Simulation summary

According to r2SCAN+rVV10, the Mo(110) surface carrying 4.8 adsorbed sulfur atoms per nm², with no termination before adsorption (0.84 nm² cell) (remark: from a provisional projection) has a mean ICOHP per S–Mo bond, added S with 3 Mo neighbours of -3.21 eV and a mean BO(S–Mo) by ICOBI, added S bonded to 3 Mo of 0.55.